Q: What does r2SCAN give for Cu segregated at the Σ5 (310)[001] symmetric tilt grain boundary in fcc Al (one solute atom per 1.01 nm²) (remark: not checked against measurements)?
A: The solute segregation energy at the fracture surface, lowest-energy site of both surfaces, relative to a substitutional site in bulk Al (negative means attraction to the surface) is -0.15 eV.